Simulation summary

Formula  Symmetry  System  Theory  Remark  Result
Al2PBi  I-42d  Ge substituting for P, 1 in 8  DFT-PBEsol  -  substitution energy 1.58 eV
Li2ZnGeSe4  Pc  Br substituting for Se (site 3 of 4), 1 in 16  r2SCAN+rVV10  -  substitution energy 0.14 eV
Au2 Ba1 Ge1 Te4  I222, orthorhombic  (010) slab, 7.9 Å thick  DFT-HSE06  -  electron affinity 4.09 eV
Ag2 O4 Si1 Zn1  Pc, monoclinic  Re_{Zn} center, site fraction 1/4  DFT-r2SCAN  -  calculated widest gap near the Fermi level 0.691 eV
C40 CrSi2  P6222  Cu substituting for Si, 1 in 18  DFT-HSE06  doubtful: it includes the strain energy of another functional's geometry  substitution energy 1.07 eV
Ag2 Cu2 Te4 Ti1  C2, monoclinic  -  DFT-r2SCAN  -  median energy of the optical transitions 2.827 eV; energy of mixing from Cu4TiTe4 and Ag4TiTe4 in the I-42m structure 1.244 meV/atom
C1 Li1 Na1 O3  P-62m, hexagonal  N_{O} center (5-fold site), site fraction 1/18  r2SCAN+D4  -  substitution energy 4.37 eV
Nb1 Pt2 Si6 W2  Cm, monoclinic  -  PET-OMAD-S (machine-learned potential)  -  volume 14.3 Å³/atom